Computed values

* Au4Rh3Pt2 (No. 42): HSE06 spin polarization ratio near the Fermi energy -50.66 %, maximum local spin moment 1.397 μB
* LiPr2Se3H (Immm): PBEsol spin polarization ratio near the Fermi energy 99.67 %, maximum local spin moment 1.957 μB
* LiCeGe (No. 194): PBEsol spin polarization ratio near the Fermi energy 80.34 %, maximum local spin moment 0.612 μB
* ReVS3Se (No. 156), on the lattice of WReS3Se: vdW-DF2 spin polarization ratio near the Fermi energy -3.62 %, maximum local spin moment 1.014 μB
* In6TiHfSc4 (No. 139), +1.5% biaxial strain in the (001) plane: PBEsol spin polarization ratio near the Fermi energy 13.20 %, maximum local spin moment 0.340 μB, total energy per atom referenced to zero strain 3.236 meV per atom, direction-averaged in-plane stress σ_ip (positive for tension) 1.642 GPa
* RhCo (No. 38): PBEsol spin polarization ratio near the Fermi energy 14.26 %, arithmetic mean of the Voigt and Reuss shear moduli 108.9 GPa, Hill-averaged Young's modulus 283.9 GPa, Hill-averaged Poisson ratio 0.304, longitudinal sound speed in the polycrystalline material 5.911 km/s, shear sound speed (polycrystalline) 3.138 km/s
* Rh4Eu2AsP3 (No. 38): r²SCAN spin polarization ratio near the Fermi energy 27.49 %, arithmetic mean of the Voigt and Reuss shear moduli 66.10 GPa, Hill-averaged Young's modulus 169.3 GPa, maximum local spin moment 6.725 μB, Hill-averaged Poisson ratio 0.281, longitudinal sound speed in the polycrystalline material 4.941 km/s
* AlAu2Ce (No. 225), on the lattice of CeAu2In: PBEsol spin polarization ratio near the Fermi energy 51.47 %, maximum local spin moment 0.418 μB
* VHf3C2N2 (No. 99): r²SCAN (remark: doubtful: two programs disagree under PBEsol) spin polarization ratio near the Fermi energy 51.73 %, maximum local spin moment 1.679 μB
* MoBaF6 (No. 148): r²SCAN spin polarization ratio near the Fermi energy 100 %, maximum local spin moment 1.295 μB
* Cu5W (No. 155): TASK spin polarization ratio near the Fermi energy 31.59 %, maximum local spin moment 1.052 μB
* Ag5Eu (No. 216): PBEsol spin polarization ratio near the Fermi energy 57.86 %, maximum local spin moment 6.816 μB